Computed values

[HSE06] K2PdMg2Cl8 (potassium palladium magnesium chloride) (C2/m) (remark: doubtful): mean electron effective mass = 3.15 m_e